First-principles data

Within PBEsol+SOC, cubic FeNi7 (Fm-3m, #225) is found to have a density of states within about 0.2 eV of the Fermi level of 1.218 states/eV per atom, a largest spin moment on one atom of 2.808 μB and a largest orbital moment on one atom, in size of 0.057 μB.
Within PBEsol, tetragonal GePbS4 (I-4, #82) is found to have a shear modulus (Hill average) of 7.91 GPa, a Young's modulus (Hill average) of 19.86 GPa, an elastic constant C11 of 24.34 GPa, an elastic constant C12 of 1.39 GPa and an elastic constant C13 of 17.85 GPa.
Within r2SCAN+D3(BJ), triclinic Hg2AsI2 (P-1, #2) is found to have a lattice constant a of 7.179 Å, a lattice constant b of 7.498 Å, a lattice constant c of 7.594 Å, a density of 7.166 g/cm³, a mean distance to the nearest neighbour of 2.601 Å and a shortest distance from I to its first shell of neighbours of 2.737 Å.
Within PET-OMat-S (machine-learned potential), In6P3AsSb2 (P3m1) (-0.5% uniaxial strain along [1-100]) (remark: without LO-TO splitting) is found to have a top optical phonon of 295 cm-1.
Within rSCAN, rhombohedral RbBiTe2 (R-3m, #166) is found to have a volume of 39.3 Å³/atom.
Within TM, CoAgSn2 (P-3m1) (remark: doubtful: the cell isn't fully relaxed) is found to have a volume of 19.1 Å³/atom.
Within PBEsol+D3(BJ), Na3AsSe4 (I-43m) is found to have a mean electron mass of 0.81 m_e.
Within SevenNet-l3i5 (machine-learned potential), tetragonal CdNi2Ga (P4/mmm, #123) is found to have an elastic constant C44 of 39.81 GPa, a Poisson's ratio (Hill average) of 0.380, a longitudinal speed of sound in a polycrystal of 4.457 km/s, a transverse speed of sound in a polycrystal of 1.964 km/s and an elastic Debye temperature of 275.2 K.